First-principles data

Calculations on an interstitial O2 molecule in amorphous In-Ga-Zn oxide (In:Ga:Zn = 10:1:1) (EF = EC, O2 gas reference, site bordering a void, molecular O2 with S = 1 for q = 0, O–Zn bond length 2.49 Å, other O without metal bonds) with DD-PBE0 (remark: a learned potential made the glass; not checked against measurements, and a related check on crystals missed; without dispersion; one site in one model; includes a lasting rearrangement of the glass) yield a formation energy (charge -1) of 0.55 eV and a formation energy (charge -2) of -0.64 eV.
With r2SCAN, we obtain for a Ga atom (neighbours O at 1.88, 1.90 and 1.90 Å; H at 2.13 Å; nearest metal Zn at 2.72 Å; 1.7 Å from the defect) with the most spin in its sphere at an O vacancy holding one H (charge 0; as H on metal; the missing O was bonded to 1 Ga and 2 Zn; nearest metals Ga at 1.7 Å, Zn at 1.8 Å, Zn at 2.2 Å, Zn at 2.6 Å and Ga at 3.2 Å) in non-crystalline In–Ga–Zn oxide with [In]:[Ga]:[Zn] = 1:3:6 (remark: a learned potential made the glass; this form is never the stable one in HSE06) a net s spin on the atom (in its PAW sphere) of 0.117 electrons, a net p spin on the atom (in its PAW sphere) of 0.104 electrons and a net d spin on the atom (in its PAW sphere) of 0.003 electrons.
With HSE06-D3(BJ)//r2SCAN+rVV10, we obtain for the reaction O-H* + Si2Cl6 → O-Si(SiCl3)Cl2* + HCl (first ligand exchange; SiCl3 = trichlorosilyl) on hydroxylated β-Ga2O3(010) surface (5.8 terminal OH nm⁻², 5.8 bridging OH nm⁻²) (surface cell area 1.37 nm²) (remark: r2SCAN+rVV10 missed its lab check on barriers; a lower path may exist) an activation barrier (from the adsorbed state) of 0.11 eV, a transition-state energy (relative to the separated reactants) of -0.88 eV, a reverse barrier (from the adsorbed products) of 0.41 eV and an overall barrier (largest rise from any state to a later one, desorption included) of 0.31 eV.
With r2SCAN+rVV10, we obtain for lithium- and zirconium-codoped wurtzite GaN, with 12.5% and 25% of cation sites occupied, respectively (unstressed, disorder represented by a single Ga30Zr12Li6N48 quasirandom cell) (remark: not checked against measurements) a longitudinal sound speed along c at open circuit of 6.32 km/s.
With ωB97M-V/SMD//B3LYP-D4, we obtain for the first intermediate in the aqueous cleavage of the Si-N bond of Si(OPO(OH)2)(OH)2-NHSiH3 (a cluster model of nitride in phosphoric acid) by F⁻ (3 further explicit waters, etchant at 1 mol/L, associative path; at this point: adduct) a Si-N Wiberg bond order (bond to the leaving group) of 0.71, an intrinsic atomic orbital charge on the central Si of 1.87 e, an intrinsic atomic orbital charge on the leaving N of -1.18 e and a Si-F Wiberg bond order (new bond) of 0.49.
Calculations on an O atom (bonded to 1 In and 2 Ga; 3.89 Å from the defect) at an O vacancy holding two H (charge +2; as one H on metal and a hydroxyl; the missing O was bonded to 3 In and 1 Zn; nearest metals Zn at 1.8 Å, In at 2.1 Å, In at 2.4 Å, In at 2.4 Å and Ga at 3.8 Å) in non-crystalline In–Ga–Zn oxide with [In]:[Ga]:[Zn] = 2:1:1 with r2SCAN (remark: such values missed their lab check; a learned potential made the glass) yield a quadrupole coupling C_Q of ¹⁷O of 5.76 MHz and a field-gradient asymmetry η of 0.26.
With ωB97M-V/SMD//B3LYP-D4, we obtain for the first transition state in the aqueous cleavage of the Si-H bond of Si(OH)F2-H by water (3 further explicit waters, in pure water, associative path; at this point: Si-O forms) a Si-H Wiberg bond order (bond to the leaving group) of 0.84, an intrinsic atomic orbital charge on the central Si of 1.76 e, an intrinsic atomic orbital charge on the leaving H of -0.23 e and a Si-O Wiberg bond order (forming bond) of 0.22.
Calculations on the oxidative attack of H2O2 on the Si–Ge bond of the SiH3–GeH3 cluster model of SiGe in water (3 extra explicit H2O, [etchant] = 1 M, multistep oxidation pathway) with r2SCAN-D4/SMD//B3LYP-D4 (remark: this method missed its lab check; the change with temperature is unreliable; ωB97M-V's barriers for Ge and SiGe are far above those from measured etch rates) yield a log10 of the Eyring rate per bond in s⁻¹ (80 °C, 1 mol/L of etchant) of -1.7.